Simulation summary

According to rev-vdW-DF2, the sublimation of 2 mol of solid MoOF₄ to 1 mol of gaseous Mo₂F₈O₂ (chain structure, space group P21/c, 8 formula units per primitive cell) (remark: this method missed its lab check on differences between like compounds; probably too high, as the crystal has no thermal expansion or disorder) has a sublimation entropy at 298 K and 1 bar of 194 J/(mol K).
At the rev-vdW-DF2 level, the sublimation of solid WSF₄ to gaseous WSF₄ (chain structure, space group Pca21, 8 formula units per primitive cell) (remark: this method missed its lab check on differences between like compounds; probably too high, as the crystal has no thermal expansion or disorder) shows a sublimation entropy at 298 K and 1 bar of 175 J/(mol K).
According to rev-vdW-DF2, solid C3H9Cl3N2Si (SMILES CN(C)N(C)[Si](Cl)(Cl)Cl) (molecular crystal, space group P21/c, 4 formula units per primitive cell) (remark: this method missed its lab check on differences between like compounds; probably too high, as the crystal has no thermal expansion or disorder) has a sublimation entropy at 298 K and 1 bar of 195 J/(mol K).
At the rev-vdW-DF2 level, the sublimation Al2(C7H13N2)2(Me)4(s) → Al2(C7H13N2)2(Me)4(g) (C7H13N2 has SMILES CC(C)[N-]C1=NCCC1) (molecular crystal, space group P21/c, 2 formula units per primitive cell) (remark: this method missed its lab check on differences between like compounds; probably too high, as the crystal has no thermal expansion or disorder) shows a sublimation entropy at 298 K and 1 bar of 252 J/(mol K).
According to rev-vdW-DF2, solid Ti(C5H4SiMe3)(C7H7) (C5H4SiMe3 has SMILES C[Si](C)(C)c1cc[cH-]c1, C7H7 has SMILES C1=CC=C[CH-]C=C1) (molecular crystal, space group P21/c, 4 formula units per primitive cell, hypothetical packing copied from the Zr analogue) (remark: this method missed its lab check on differences between like compounds; probably too high, as the crystal has no thermal expansion or disorder) has a sublimation entropy at 298 K and 1 bar of 220 J/(mol K).
At the rev-vdW-DF2 level, solid In(C5H10NOS)(Et)2 (C5H10NOS has SMILES CCN(CC)C(=O)[S-]) (molecules joined by long bonds, space group P21/c, 4 formula units per primitive cell) (remark: this method missed its lab check on differences between like compounds; probably too high, as the crystal has no thermal expansion or disorder) shows a sublimation entropy at 298 K and 1 bar of 269 J/(mol K).
At the rev-vdW-DF2 level, solid Ge3NH9 (SMILES [GeH3][N]([GeH3])[GeH3]) (molecular crystal, space group P-1, 2 formula units per primitive cell, hypothetical packing copied from the Si analogue) (remark: this method missed its lab check on differences between like compounds; probably too high, as the crystal has no thermal expansion or disorder) shows a sublimation entropy at 298 K and 1 bar of 182 J/(mol K).
According to rev-vdW-DF2, TiBr₄ (solid) (molecular crystal, space group Pa-3, 8 formula units per primitive cell) (remark: this method missed its lab check on differences between like compounds; probably too high, as the crystal has no thermal expansion or disorder) has a sublimation entropy at 298 K and 1 bar of 161 J/(mol K).